DFT results

BEEF-vdW gives a (11-20)-oriented surface of Y4SeS2 in R-3m (9.6 Å slab) an average DOS within approximately ±0.2 eV of the Fermi level of 0.817 states/eV per atom.
r²SCAN+rVV10 gives the (10-10) surface of V2ZnN in P63/mmc (12.4 Å film) an average DOS within approximately ±0.2 eV of the Fermi level of 0.590 states/eV per atom.
LDA (VWN) predicts that the (101) surface of MoPt in P4/mmm (4.5 Å film) (remark: doubtful) has an average DOS within approximately ±0.2 eV of the Fermi level of 1.207 states/eV per atom.
vdW-DF gives a (10-10)-oriented surface of Sc2Rh4ZnSn in R-3m (6.4 Å slab) an average DOS within approximately ±0.2 eV of the Fermi level of 0.491 states/eV per atom.
vdW-DF-C09 gives YTi2Co3 in P4/mmm an average DOS within approximately ±0.2 eV of the Fermi level of 0.891 states/eV per atom.
MS1 predicts that the (001) surface of Sc2InN in Cmcm (4.5 Å film) has an average DOS within approximately ±0.2 eV of the Fermi level of 0.565 states/eV per atom.
r²SCAN predicts that a (110)-oriented surface of Sc2NiIn in P4/mmm (4.5 Å slab) has an average DOS within approximately ±0.2 eV of the Fermi level of 0.688 states/eV per atom.
HSE06 predicts that CoPd2Al3 in P4/mmm has an average DOS within approximately ±0.2 eV of the Fermi level of 0.299 states/eV per atom, a spin polarization near the Fermi level of -21.81 % and a largest on-site spin moment of 1.433 μ_B.